Relaxed structures from a DFT study of interstitial C at the coincidence interface of Si-terminated CoSi2(111) with β-Si3N4(0001)

They can include metastable forms and reference structures, such as a clean host or a free molecule. Learned potentials proposed many of the starting structures, and made any amorphous part.

A slab (CCo20N32Si64), relaxed in r2SCAN with the first 26 atoms held:
117
Lattice="7.5171 0 0 -3.7586 6.51 0 0 0 38.84" pbc="T T F"
Si 0.153 2.648 15.513
N -0.004 4.341 15.516
Si -1.548 5.051 15.513
Si 1.383 5.323 15.513
N 2.367 0.247 15.559
N 6.115 1.93 15.559
N 2.783 4.335 15.559
N 0.917 2.176 16.954
N -2.339 4.626 16.954
N 1.41 6.22 16.954
Si 2.268 1.125 17.071
Si 5.404 1.406 17.071
N 3.755 2.171 17.07
Si 3.593 3.981 17.071
Si 0.194 2.171 18.574
Si -1.982 5.254 18.574
Si 1.775 5.597 18.574
Si 3.755 2.171 18.934
Co 1.993 0.845 19.334
Co 5.784 1.308 19.334
Co 3.487 4.359 19.334
Co -0.004 4.341 19.508
Si 7.513 0.001 20.088
Si 3.926 0.006 20.184
Si 1.795 3.105 20.184
Si 5.544 3.401 20.184
C -0.311 3.526 5.985
N -1.223 4.265 5.969
Si 1.891 5.875 6.505
N 1.616 0.468 6.755
N 6.298 1.168 6.788
N 3.367 4.843 6.778
Si -2.489 5.295 6.838
Si 0.33 1.712 6.87
N 3.783 2.162 8.022
Si 2.383 1.192 8.221
Si 5.319 1.355 8.208
Si 3.616 3.881 8.229
N 1.223 6.193 8.231
N 1.053 2.318 8.286
N -2.292 4.507 8.34
N 2.36 0.245 9.67
N 6.142 1.898 9.654
Si 0.172 2.657 9.72
N 2.771 4.329 9.671
Si -1.536 5.037 9.743
Si 1.364 5.33 9.673
N -0.004 4.331 9.787
Si 5.338 1.474 11.143
N 3.766 2.171 11.116
N 1.413 6.277 11.142
Si 2.385 1.154 11.157
N 0.979 2.138 11.16
Si 3.559 3.877 11.153
N -2.401 4.602 11.172
N 2.378 0.227 12.62
N 6.135 1.938 12.613
Si 0.192 2.636 12.617
N -0.005 4.338 12.625
N 2.759 4.337 12.618
Si -1.575 5.025 12.626
Si 1.373 5.359 12.607
Si 2.379 1.158 14.092
Si 5.325 1.481 14.087
N 0.974 2.145 14.073
N 3.758 2.171 14.093
Si 3.564 3.872 14.09
N -2.394 4.593 14.075
N 1.409 6.281 14.067
Si 1.885 1.032 21.672
Si 5.675 1.131 21.671
Si 3.699 4.363 21.671
Si -0.006 4.346 21.767
Co 3.807 0.013 22.447
Co 7.51 0.004 22.445
Co 1.855 3.207 22.444
Co 5.599 3.303 22.446
Si -0.038 2.169 23.227
Si 3.754 2.173 23.22
Si 1.892 5.399 23.226
Si -1.871 5.457 23.227
Si 3.761 0.008 24.758
Si 7.511 0.007 24.757
Si 1.868 3.252 24.756
Si 5.625 3.269 24.758
Co -0.015 2.177 25.517
Co 3.751 2.178 25.517
Co -1.882 5.441 25.517
Co 1.877 5.425 25.515
Si 1.87 1.098 26.286
Si 5.631 1.089 26.285
Si -0.007 4.35 26.288
Si 3.756 4.351 26.285
Si -0.009 2.191 27.82
Si 3.751 2.191 27.823
Si -1.885 5.448 27.821
Si 1.874 5.445 27.819
Co 1.872 1.106 28.586
Co 5.628 1.102 28.587
Co -0.006 4.358 28.587
Co 3.755 4.357 28.587
Si -0.007 0.015 29.376
Si 3.75 0.014 29.374
Si -1.885 3.269 29.375
Si 1.873 3.272 29.374
Si 1.872 1.113 30.889
Si 5.632 1.113 30.889
Si -0.006 4.368 30.89
Si 3.752 4.369 30.889
Co -0.007 0.028 31.665
Co 3.751 0.028 31.661
Co -1.885 3.283 31.662
Co 1.873 3.283 31.662
Si -0.006 2.195 32.32
Si 3.753 2.195 32.316
Si -1.886 5.45 32.318
Si 1.872 5.451 32.319

A slab (CCo20N32Si64), relaxed in r2SCAN with the first 26 atoms held:
117
Lattice="7.5171 0 0 -3.7586 6.51 0 0 0 38.84" pbc="T T F"
Si 0.153 2.648 15.513
N -0.004 4.341 15.516
Si -1.548 5.051 15.513
Si 1.383 5.323 15.513
N 2.367 0.247 15.559
N 6.115 1.93 15.559
N 2.783 4.335 15.559
N 0.917 2.176 16.954
N -2.339 4.626 16.954
N 1.41 6.22 16.954
Si 2.268 1.125 17.071
Si 5.404 1.406 17.071
N 3.755 2.171 17.07
Si 3.593 3.981 17.071
Si 0.194 2.171 18.574
Si -1.982 5.254 18.574
Si 1.775 5.597 18.574
Si 3.755 2.171 18.934
Co 1.993 0.845 19.334
Co 5.784 1.308 19.334
Co 3.487 4.359 19.334
Co -0.004 4.341 19.508
Si 7.513 0.001 20.088
Si 3.926 0.006 20.184
Si 1.795 3.105 20.184
Si 5.544 3.401 20.184
N -0.004 4.341 6.497
N 2.316 0.265 6.724
N 6.125 1.878 6.724
N 2.823 4.37 6.724
Si -0.029 2.67 6.978
Si -1.438 5.198 6.978
Si 1.456 5.154 6.978
Si 2.369 1.163 8.144
Si 5.32 1.474 8.144
Si 3.575 3.875 8.144
N 3.755 2.171 8.187
N 1.012 2.252 8.244
N -2.321 4.505 8.244
N 1.297 6.265 8.244
N 2.315 0.241 9.673
N 6.146 1.888 9.673
Si 0.178 2.627 9.724
N -0.004 4.341 9.679
N 2.804 4.382 9.673
Si -1.579 5.04 9.724
Si 1.389 5.355 9.724
Si 2.382 1.146 11.143
Si 5.329 1.494 11.143
N 3.755 2.171 11.149
Si 3.554 3.872 11.143
N 0.991 2.161 11.164
N -2.389 4.569 11.164
N 1.386 6.292 11.164
N 2.36 0.224 12.619
N 6.138 1.936 12.619
Si 0.192 2.638 12.618
N -0.004 4.341 12.609
N 2.766 4.352 12.619
Si -1.576 5.023 12.618
Si 1.374 5.362 12.618
Si 2.376 1.156 14.087
Si 5.322 1.484 14.087
N 0.976 2.151 14.074
N 3.755 2.171 14.099
Si 3.566 3.872 14.087
N -2.39 4.587 14.074
N 1.403 6.284 14.074
Si 1.885 1.033 21.676
Si 5.673 1.133 21.675
Si 3.696 4.361 21.675
Si -0.006 4.346 21.767
Co 3.806 0.015 22.443
Co 7.509 0.007 22.441
Co 1.851 3.206 22.445
Co 5.598 3.303 22.447
Si -0.04 2.173 23.235
Si 3.752 2.176 23.219
Si 1.89 5.403 23.219
Si -1.871 5.46 23.22
Si -0.009 0.016 24.752
Si 3.761 0.014 24.754
Si 1.865 3.256 24.758
Si 5.624 3.275 24.76
Co -0.018 2.178 25.534
Co 3.75 2.181 25.518
Co -1.888 5.449 25.505
Co 1.879 5.433 25.504
Si 1.869 1.096 26.314
Si 5.627 1.087 26.314
Si -0.008 4.357 26.297
Si 3.754 4.356 26.292
Si -0.012 2.178 27.831
Si 3.749 2.185 27.807
Si -1.894 5.449 27.799
Si 1.879 5.444 27.797
Co 1.89 1.092 28.639
Co 5.606 1.088 28.639
Co -0.009 4.38 28.599
Co 3.752 4.36 28.602
Si -0.009 0.028 29.387
Si 3.748 0.02 29.39
Si 5.596 3.249 29.376
Si 1.905 3.252 29.375
Si -0.01 4.113 30.72
Si 1.914 1.09 30.938
Si 5.583 1.089 30.938
Si 3.75 4.352 30.866
C 3.748 0.339 31.545
Co -0.009 0.078 31.716
Co -1.883 3.267 31.732
Co 1.864 3.268 31.731
Si 3.749 2.203 32.342
Si -0.009 2.224 32.364
Si -2.171 5.375 32.521
Si 2.153 5.375 32.523
Co -0.009 5.104 32.56

A slab (Co20N32Si64), relaxed in r2SCAN with the first 26 atoms held:
116
Lattice="7.5171 0 0 -3.7586 6.51 0 0 0 38.84" pbc="T T F"
Si 0.153 2.648 15.513
N -0.004 4.341 15.516
Si -1.548 5.051 15.513
Si 1.383 5.323 15.513
N 2.367 0.247 15.559
N 6.115 1.93 15.559
N 2.783 4.335 15.559
N 0.917 2.176 16.954
N -2.339 4.626 16.954
N 1.41 6.22 16.954
Si 2.268 1.125 17.071
Si 5.404 1.406 17.071
N 3.755 2.171 17.07
Si 3.593 3.981 17.071
Si 0.194 2.171 18.574
Si -1.982 5.254 18.574
Si 1.775 5.597 18.574
Si 3.755 2.171 18.934
Co 1.993 0.845 19.334
Co 5.784 1.308 19.334
Co 3.487 4.359 19.334
Co -0.004 4.341 19.508
Si 7.513 0.001 20.088
Si 3.926 0.006 20.184
Si 1.795 3.105 20.184
Si 5.544 3.401 20.184
N -0.004 4.341 6.498
N 2.316 0.265 6.725
N 6.125 1.878 6.725
N 2.824 4.37 6.725
Si -0.029 2.67 6.979
Si -1.438 5.198 6.979
Si 1.456 5.154 6.979
Si 2.369 1.163 8.145
Si 5.32 1.474 8.145
Si 3.575 3.875 8.145
N 3.755 2.171 8.188
N 1.012 2.252 8.245
N -2.321 4.505 8.245
N 1.297 6.265 8.245
N 2.315 0.241 9.673
N 6.146 1.888 9.673
Si 0.178 2.627 9.724
N -0.004 4.341 9.68
N 2.804 4.383 9.673
Si -1.579 5.04 9.724
Si 1.389 5.355 9.724
Si 2.382 1.146 11.144
Si 5.329 1.494 11.144
N 3.755 2.171 11.149
Si 3.554 3.872 11.144
N 0.991 2.161 11.165
N -2.389 4.569 11.165
N 1.386 6.292 11.165
N 2.36 0.224 12.619
N 6.138 1.936 12.619
Si 0.191 2.638 12.618
N -0.004 4.341 12.609
N 2.766 4.352 12.619
Si -1.576 5.023 12.618
Si 1.374 5.361 12.618
Si 2.376 1.156 14.087
Si 5.322 1.484 14.087
N 0.976 2.151 14.074
N 3.755 2.171 14.099
Si 3.566 3.872 14.087
N -2.39 4.587 14.074
N 1.403 6.284 14.074
Si 1.884 1.031 21.674
Si 5.674 1.131 21.673
Si 3.696 4.361 21.673
Si -0.006 4.344 21.769
Co 3.806 0.012 22.444
Co 7.508 0.005 22.444
Co 1.852 3.201 22.445
Co 5.597 3.298 22.447
Si -0.039 2.168 23.239
Si 3.752 2.169 23.221
Si 1.89 5.395 23.223
Si -1.872 5.454 23.223
Si 3.761 0.004 24.754
Si 7.509 0.009 24.757
Si 1.866 3.247 24.758
Si 5.624 3.266 24.759
Co -0.017 2.178 25.54
Co 3.75 2.173 25.521
Co -1.885 5.436 25.507
Co 1.878 5.419 25.506
Si 1.866 1.088 26.3
Si 5.63 1.078 26.301
Si 3.755 4.348 26.297
Si -0.008 4.352 26.303
Si -0.012 2.18 27.834
Si 3.749 2.174 27.816
Si -1.897 5.433 27.795
Si 1.883 5.428 27.794
Co 1.872 1.08 28.609
Co 5.624 1.075 28.611
Co 3.753 4.346 28.608
Co -0.009 4.383 28.62
Si 3.747 0.036 29.372
Si 1.896 3.24 29.378
Si 5.605 3.236 29.38
Si 3.75 6.508 29.387
Si -0.009 4.213 30.774
Si 1.857 1.053 30.892
Si 5.643 1.053 30.893
Si 3.75 4.318 30.913
Co 1.884 3.187 31.69
Co 5.616 3.186 31.691
Co 3.75 6.494 31.724
Si 3.75 2.162 32.244
Si -0.008 2.157 32.437
Si -1.997 5.352 32.509
Si 1.981 5.351 32.51
Co -0.008 4.433 32.867
